First-principles data

FePaMoO₆ (P3̄1c, trigonal) | HSE | theoretical electronic band gap 0.80 eV
BaCu₂As₂ (P4/mmm, tetragonal) | r²SCAN | imaginary part of the interband dielectric function at 3 eV 8.5 | imaginary part of the interband dielectric function at 5 eV 8.3
Sc₃Rh₄ (R3̄, rhombohedral) | r²SCAN | electron occupation of the 3d subshell per scandium atom 1.8 | scandium 3d band centre (filled states only, Fermi level at zero) -2.55 eV | electron occupation of the 4d subshell per rhodium atom 8.4 | rhodium 4d band centre (filled states only, Fermi level at zero) -2.51 eV
BaSn₂S₅ (Pccn, orthorhombic) | r2SCAN+rVV10 | bulk modulus 40 GPa
C₁₃H₁₂S₂ (P2₁2₁2, orthorhombic) | r2SCAN+rVV10 | m*_DOS (electrons) 6.0 m0 | N_c at 300 K 3.7e+20 cm⁻³ | splitting between the lowest and second-lowest conduction bands 0.00 eV | effective hole mass 4.2 m0 | hole density-of-states effective mass 6.1 m0 | effective density of states in the valence band at 300 K 3.8e+20 cm⁻³
K2Rh2NpSe6 (C2/m) | r2SCAN+rVV10 | formation enthalpy -1.10 eV atom⁻¹
BaPdSc2Se4 (Cmcm) | r²SCAN | electron occupation of the 5p subshell per barium atom 6.0 | occupied Ba 5p band centre relative to the VBM -13.37 eV | electron occupation of the 4d subshell per palladium atom 9.3 | occupied Pd 4d band centre relative to the VBM -2.57 eV | electron occupation of the 3d subshell per scandium atom 1.7 | electron occupation of the 4p subshell per selenium atom 4.9
K5SnSb3 (P21/c) | r2SCAN+rVV10 shifted to the HSE06 gap | long-wavelength refractive index 2.78 | ion-clamped dielectric constant 7.73 | index of refraction at 589 nm 2.88 | optical anisotropy Δn in the long-wavelength limit 0.101 | optical birefringence at 589 nm 0.746 | photon energy at which the direct absorption coefficient reaches 1 μm⁻¹ 1.27 eV
La₄NiCu₃ (Pm, monoclinic) | r²SCAN | imaginary part of the interband dielectric function at 3 eV 10 | imaginary part of the interband dielectric function at 5 eV 5.3
BaAuGe₂ (Cmcm, orthorhombic) | r²SCAN | second-order elastic constant C11 145 GPa | second-order elastic constant C12 18.6 GPa | second-order elastic constant C13 47.4 GPa | second-order elastic constant C22 66.9 GPa | second-order elastic constant C23 30.3 GPa | second-order elastic constant C33 89.5 GPa
Ba₂Zn₃In₅ (P4̄m2, tetragonal) | r²SCAN | imaginary part of the interband dielectric function at 3 eV 13 | imaginary part of the interband dielectric function at 5 eV 3.8
Lu₂O₂(CO₃) (Cmcm, orthorhombic) | r2SCAN shifted to the HSE06 gap | refractive index along the a axis at 589 nm 1.82 | index of refraction for b-polarized light (589 nm) 1.92 | refractive index for 589 nm light polarised parallel to the c-axis 1.91